DFT results

Crystal	Case	Theory	Remark	Transition level above valence band of amorphous HfO2 (+5/+4) [eV]
an O vacancy with added N near the interface of amorphous HfO2 on amorphous SiO2	2.7 Å into the amorphous HfO2 from interface 1	r2SCAN	one site in one model; the glass itself may hold the carrier; the passivant doesn't stay bonded at the defect; the defect moves or rebonds away from this site; includes a wider rearrangement of the stack; the same calculation in HSE06 missed its lab check	0.20